Within rev-vdW-DF2, TiPtTe4 (#10) (under an applied pressure of 1 GPa) is found to have a density of states within about 0.2 eV of the Fermi level of 0.641 states/eV per atom.
Fe2WCSn (P4/mmm) was studied in mBEEF, where its density of states within about 0.2 eV of the Fermi level equals 0.557 states/eV per atom, its spin polarisation near the Fermi level equals -61.36 % and its largest spin moment on one atom equals 2.156 μB.
Within PBEsol, Eu3MgPt4 (#123) (remark: doubtful) is found to have a density of states within about 0.2 eV of the Fermi level of 2.942 states/eV per atom.
Within PBEsol, SmSeF (#129) is found to have a density of states within about 0.2 eV of the Fermi level of 3.177 states/eV per atom, a spin polarisation near the Fermi level of 94.15 % and a largest spin moment on one atom of 5.187 μB.
AgGe2As3 (#44) was studied in r2SCAN+SOC, where its density of states within about 0.2 eV of the Fermi level equals 0.124 states/eV per atom.
Within PBEsol, Y3IrO (#167) is found to have a density of states within about 0.2 eV of the Fermi level of 0.811 states/eV per atom.
Within PBEsol, Co2SiGe (Cm) (+1.6% uniaxial strain along [001], other dimensions held) is found to have a density of states within about 0.2 eV of the Fermi level of 0.544 states/eV per atom, an energy relative to the unstrained cell of 3.429 meV/atom and a uniaxial stress, positive in tension of 5.633 GPa.
CrMn2Ir (#225) was studied in LDA (VWN) (remark: doubtful), where its density of states within about 0.2 eV of the Fermi level equals 0.692 states/eV per atom, its mean Fermi velocity equals 2.173 10⁵ m/s, its spin polarisation near the Fermi level equals 41.42 % and its largest spin moment on one atom equals 3.267 μB.